Nb2ZnC in P63/mmc, +2% biaxial strain in the (10-10) plane / PET-OMat-S (machine-learned potential) / strain energy per atom: 9.241 meV/atom / average in-plane stress (tensile positive): 4.840 GPa